Simulation summary

At the r²SCAN+rVV10 level, a neutral missing Te atom in orthorhombic AgLaBaTe₃ (#63) (Te-rich chemical potentials) shows a formation enthalpy of 3.2 eV.
At the r²SCAN+rVV10 level, monoclinic CO₂TeF₆ (#10) shows a cell volume per atom of 14 Å3/atom.
At the r²SCAN+rVV10 level, monoclinic SnSe₅ (#12) shows a surface selenium vacancy formation energy of 0.53 eV.
At the GGA-PBEsol level, rhombohedral niobium indium carbide (Nb₂InC) (#166) shows a shear modulus of 76 GPa and an elastic modulus of 198 GPa.
At the r²SCAN level, cubic AlCoMn₂ (#216) shows a γ (most stable face and termination) of 1.86 J/m2, a work function ϕ of the energetically favoured termination of the easiest-to-form crystal face of 4.58 eV and an exposed Al fraction on the most stable surface (top view) of 53 %.
According to r²SCAN, rhombohedral Al₇BeAg₈O₁₆ (#166) has a shear modulus of 61 GPa and an elastic modulus of 165 GPa.
According to r²SCAN, monoclinic BiLu₂LiO₆(1 0 -1) surface (#14) has an ionisation energy of 6.2 eV.
When MnSi2 (tetragonal) is measured, the density is 5.24 g/cm³. At the r²SCAN level, orthorhombic manganese disilicide (MnSi₂) (#64) shows a calculated density of 4.73 g/cm³, a decomposition energy ΔEd (compound minus competing phases) of 19 meV atom⁻¹, an energy of cohesion of 4.40 eV atom⁻¹ and a N(EF) of 0.09 per eV per atom.
At the r²SCAN+rVV10 level, orthorhombic ordered Cu₃Te₁.₅S₀.₅ (#16) shows a calculated density of 7.18 g/cm³, an energy of cohesion of 3.58 eV atom⁻¹ and a N(EF) of 0.368 per eV per atom.
According to r²SCAN+rVV10, hexagonal Zr₄TlTe₅ (#187) has a cell volume per atom of 26 Å3/atom.
At the r²SCAN level, triclinic Al₁₇Sc₂Ca₄₇ (#1) shows a net spin moment of 0.0 μB per atom.
According to r²SCANh, triclinic MoW₇Ca₇RaO₃₂ (#1) has a net spin moment of 0.0 μB per atom.